DFT results

C8H4I2O2 [C2/c], at the lattice parameters of C8H4Br2O2 | DD-r²SCANH+SOC | calculated bandgap energy 5.39 eV
LaPdPtGe2 [F222], F222 order | GGA-PBEsol | calculated bandgap energy 0.00 eV
Sc4SnSe3 [Cmmm], under biaxial strain of -2.25% in the (010) plane | HSE | near-Fermi-level density of states (DOS, window half-width ≈ 0.2 eV) 0.297 states/eV per atom | strain energy 15.03 meV atom⁻¹ | average in-plane stress (σ_xx + σ_yy)/2 (tensile > 0) -5.323 GPa
LaHAt2 [R3m], on the lattice of LaFAt2 | vdW-DF2 | K_0 15 GPa
HfZr2Se6 [P-31c] | LDA | calculated bandgap energy 0.27 eV
post-aragonite CaCO3 [Pmmn] | HSE | calculated minimum direct energy gap 6.409 eV
CoPtNi2Ag4 [I4mm] | r²SCAN | magnetization M 0.38 μB/atom
TaAs [I4_1md], -1% uniaxial deformation along [100] | r²SCAN | average volume per atom 17.3 Å3/atom